LAK on r²SCAN geometries run on InGaZnO4 in a low-density amorphous state at 5.24 g/cm³, O atom (bonded to 2 In and 1 Ga; 3.52 Å from the defect) at interstitial H (charge -1; as a hydroxyl; nearest metals In at 2.5 Å, In at 2.7 Å, Zn at 2.8 Å, In at 2.8 Å and In at 3.1 Å) (remark: such values missed their lab check; a learned potential made the glass; metals trap two of the electrons, and in HSE06 such forms are almost never as stable as charge +1; includes a lasting rearrangement of the glass) finished: quadrupole coupling C_Q of ¹⁷O = 4.96 MHz
ωB97M-V/SMD//B3LYP-D4 with 12 explicit outer waters plus a DLPNO-CCSD(T) correction found without them run on formation of [Ge(C2H3O2)(OH)5]²⁻ from [Ge(OH)6]²⁻ and C2H4O2 in aqueous solution with release of H2O, ligand, in any protonation state: acetate (remark: not checked against measurements, and ωB97M-V/SMD's mean absolute error on binding constants is 1.8 log units) finished: log10 of the equilibrium constant at 25 °C = 6.1
r²SCAN ΔSCF on r²SCAN+rVV10 geometries run on bare Si(100) p(2×2) surface with tilted dimers, surface Si atom (bonded to 3 Si, and to C of the adsorbate; 0.4 Å below the adsorbate-free surface's top heavy atom) beside intact adsorbed HCOOH, surface coverage 0.85 nm⁻² (remark: at best metastable, as a reacted form is lower) finished: core-level Si 2p3/2 binding energy (from the vacuum level of the adsorbate-free surface, calibrated to one measured line) = 103.98 eV, core-level Si 2p3/2 binding-energy shift (relative to the substrate's own line) = -0.27 eV, initial-state part of the Si 2p3/2 shift (relative to the substrate's own line) = -0.41 eV, final-state (screening) part of the Si 2p3/2 shift (relative to the substrate's own line) = 0.14 eV
a collision-limit estimate on r²SCAN-D4//PBE0-D3(BJ) run on gas-phase reaction CoCl2(NHMe2) → CoCl2 + HNMe2 (remark: not checked against measurements) finished: log10 of an upper bound on the high-pressure rate constant in s⁻¹ (200 °C) = 3.6, log10 of an upper bound on the high-pressure rate constant in s⁻¹ (300 °C) = 6.0, log10 of an upper bound on the high-pressure rate constant in s⁻¹ (400 °C) = 7.7